Simulation summary

Q: What does HSE06+BSE give for Li2BaTiO4 (space group I-42m, No. 121)?
A: The lowest direct exciton binding energy is 1.618 eV, the lowest optically allowed excitonic transition energy is 4.917 eV and the index of refraction n at a wavelength of 589 nm accounting for electron-hole attraction is 2.022.

Experiment gives unstrained Ta2O5 (phase not stated) a refractive index of 2.28 (at 400 nm).
Task: estimate the HSE06+BSE result for B-tantalum pentoxide (-1.5% biaxial strain in (001), no Poisson relaxation).
Answer: lowest direct exciton binding energy 0.592 eV, lowest optically allowed excitonic transition energy 4.494 eV and index of refraction n at a wavelength of 589 nm accounting for electron-hole attraction 2.410

Q: What does HSE06+BSE give for KScS2 (space group R-3m)?
A: The lowest direct exciton binding energy is 0.547 eV, the lowest optically allowed excitonic transition energy is 3.052 eV and the index of refraction n at a wavelength of 589 nm accounting for electron-hole attraction is 2.627.

Task: estimate the HSE06+BSE result for KScTi2O6 (space group Imm2, No. 44).
Answer: lowest direct exciton binding energy 0.473 eV, lowest optically allowed excitonic transition energy 3.511 eV and index of refraction n at a wavelength of 589 nm accounting for electron-hole attraction 2.523

Task: estimate the HSE06+BSE result for Li2HgBr4 (space group I-42m).
Answer: lowest direct exciton binding energy 0.830 eV, lowest optically allowed excitonic transition energy 2.654 eV and index of refraction n at a wavelength of 589 nm accounting for electron-hole attraction 2.211

Q: What does HSE06+BSE give for AuCOBr (space group Pmn21, No. 31) (same cell size and shape as CuCOBr)?
A: The lowest direct exciton binding energy is 0.998 eV, the lowest optically allowed excitonic transition energy is 2.788 eV and the index of refraction n at a wavelength of 589 nm accounting for electron-hole attraction is 2.429.

In experiments on BN (4-coordinated), the refractive index is 2.117 (at 589 nm). In experiments on BN (hBN, P63/mmc), the exciton binding energy is 149 meV (single crystal, optical absorption and cathodoluminescence).
Q: What does HSE06+BSE give for BN (space group Fmm2)?
A: The lowest direct exciton binding energy is 0.753 eV, the lowest optically allowed excitonic transition energy is 5.065 eV and the index of refraction n at a wavelength of 589 nm accounting for electron-hole attraction is 2.193.

In experiments on SiO2 (quartz, P3121), the refractive index is 1.55 (rounded). In experiments on SiO2 (α-quartz, P3121), the exciton binding energy is 0.6 eV (single crystal, approximate, absorption edge minus first exciton peak).
Q: What does HSE06+BSE give for SiO2 (silica) (space group P6322, No. 182)?
A: The lowest direct exciton binding energy is 1.465 eV and the index of refraction n at a wavelength of 589 nm accounting for electron-hole attraction is 1.484.

Task: estimate the HSE06+BSE result for LiYS2 (space group R3m, No. 160).
Answer: lowest direct exciton binding energy 0.420 eV, lowest optically allowed excitonic transition energy 3.264 eV and index of refraction n at a wavelength of 589 nm accounting for electron-hole attraction 2.644

Task: estimate the HSE06+BSE result for ZnN6 (space group C2, No. 5).
Answer: lowest direct exciton binding energy 2.384 eV, lowest optically allowed excitonic transition energy 4.292 eV and index of refraction n at a wavelength of 589 nm accounting for electron-hole attraction 1.848

Task: estimate the G0W0+BSE result for AuTaF6 (space group P42/mcm, No. 132).
Answer: lowest direct exciton binding energy 2.509 eV and index of refraction n at a wavelength of 589 nm accounting for electron-hole attraction 1.628

Q: What does HSE06+BSE give for BaCF (space group C2/m, No. 12)?
A: The lowest direct exciton binding energy is 1.282 eV, the lowest optically allowed excitonic transition energy is 4.085 eV and the index of refraction n at a wavelength of 589 nm accounting for electron-hole attraction is 1.778.

Q: What does HSE06+BSE give for cubic calcium hexafluorozirconate (space group Fm-3m, No. 225) (ε_biax = +1.6% in the (001) plane)?
A: The lowest direct exciton binding energy is 3.715 eV, the lowest optically allowed excitonic transition energy is 6.390 eV and the index of refraction n at a wavelength of 589 nm accounting for electron-hole attraction is 1.461.

Task: estimate the HSE06+BSE result for CsRbCaCl4 (space group I4mm, No. 107).
Answer: lowest direct exciton binding energy 1.083 eV, lowest optically allowed excitonic transition energy 5.335 eV and index of refraction n at a wavelength of 589 nm accounting for electron-hole attraction 1.748

Task: estimate the G0W0+BSE result for SbN9 (space group R-3, No. 148) (2 GPa).
Answer: lowest direct exciton binding energy 0.811 eV and index of refraction n at a wavelength of 589 nm accounting for electron-hole attraction 2.153

Task: estimate the G0W0+BSE result for Cs2NaGaCl6 (space group Fm-3m).
Answer: lowest direct exciton binding energy 1.155 eV and index of refraction n at a wavelength of 589 nm accounting for electron-hole attraction 1.728

Task: estimate the G0W0+BSE result for LiNCO (space group Cmcm).
Answer: lowest direct exciton binding energy 3.054 eV, lowest optically allowed excitonic transition energy 7.312 eV and index of refraction n at a wavelength of 589 nm accounting for electron-hole attraction 1.641

Task: estimate the HSE06+BSE result for LuCoH6 (space group R-3m, No. 166) (ε_biax = +0.75% in the (0001) plane) (remark: doubtful).
Answer: lowest direct exciton binding energy 0.488 eV

Task: estimate the G0W0+BSE result for LaGeTaO6 (space group P-31c, No. 163) (remark: doubtful).
Answer: lowest direct exciton binding energy 0.632 eV and index of refraction n at a wavelength of 589 nm accounting for electron-hole attraction 2.056

Task: estimate the HSE06+BSE result for BI3 (boron triiodide) (space group P63/m, No. 176).
Answer: lowest direct exciton binding energy 2.197 eV and lowest optically allowed excitonic transition energy 2.989 eV

Task: estimate the HSE06+BSE result for LaYO3 (lanthanum yttrium oxide) (space group P21/m, No. 11) (remark: doubtful).
Answer: lowest direct exciton binding energy 0.651 eV and index of refraction n at a wavelength of 589 nm accounting for electron-hole attraction 2.085

Q: What does HSE06+BSE give for SrSc2O4 (strontium scandate) (space group Ama2, No. 40)?
A: The lowest direct exciton binding energy is 0.713 eV and the index of refraction n at a wavelength of 589 nm accounting for electron-hole attraction is 1.895.

Q: What does G0W0+BSE give for SrO2 (strontium peroxide) (space group Cmcm, No. 63) (uniaxially strained by +2.25% along [001], zero transverse strain)?
A: The lowest direct exciton binding energy is 2.514 eV and the index of refraction n at a wavelength of 589 nm accounting for electron-hole attraction is 1.650.

Q: What does HSE06+BSE give for MgCa2F6 (space group P-31m, No. 162) ([0001] axis strained uniaxially by +3%)?
A: The lowest direct exciton binding energy is 1.555 eV, the lowest optically allowed excitonic transition energy is 7.567 eV and the index of refraction n at a wavelength of 589 nm accounting for electron-hole attraction is 1.507.

Q: What does G0W0+BSE give for FeAuF6 (space group R-3, No. 148)?
A: The lowest direct exciton binding energy is 1.668 eV, the lowest optically allowed excitonic transition energy is 4.047 eV and the index of refraction n at a wavelength of 589 nm accounting for electron-hole attraction is 2.097.

Task: estimate the HSE06+BSE result for Na3InP2O8 (space group C2/m, No. 12).
Answer: lowest direct exciton binding energy 0.869 eV and index of refraction n at a wavelength of 589 nm accounting for electron-hole attraction 1.713

Q: What does HSE06+BSE give for NO2 (nitrogen dioxide) (space group Im-3, No. 204) (3 GPa)?
A: The lowest direct exciton binding energy is 3.374 eV and the lowest optically allowed excitonic transition energy is 3.351 eV.

Experiment gives unstrained CO2 (solid, Pa-3) a refractive index of 1.41 (at 589 nm).
Q: What does HSE06+BSE give for CO2 (carbon dioxide) (space group C2, No. 5) (-3% biaxial strain in (001), no Poisson relaxation)?
A: The lowest direct exciton binding energy is 1.718 eV, the lowest optically allowed excitonic transition energy is 8.510 eV and the index of refraction n at a wavelength of 589 nm accounting for electron-hole attraction is 1.709.

Q: What does HSE06+BSE give for SrCaO2 (space group R-3m, No. 166)?
A: The lowest direct exciton binding energy is 0.575 eV, the lowest optically allowed excitonic transition energy is 4.594 eV and the index of refraction n at a wavelength of 589 nm accounting for electron-hole attraction is 1.973.

Task: estimate the G0W0+BSE result for ScGaF6 (space group Fm-3m, No. 225).
Answer: lowest direct exciton binding energy 2.883 eV, lowest optically allowed excitonic transition energy 9.416 eV and index of refraction n at a wavelength of 589 nm accounting for electron-hole attraction 1.444

Task: estimate the G0W0+BSE result for AlNbO4 (aluminum niobate) (space group F-43m, No. 216).
Answer: lowest direct exciton binding energy 2.892 eV, lowest optically allowed excitonic transition energy 5.409 eV and index of refraction n at a wavelength of 589 nm accounting for electron-hole attraction 1.574

Task: estimate the HSE06+BSE result for Sr2Ag2AsPO8 (space group Amm2, No. 38) (uniaxially strained by +2% along [010], zero transverse strain).
Answer: lowest direct exciton binding energy 0.873 eV and index of refraction n at a wavelength of 589 nm accounting for electron-hole attraction 1.861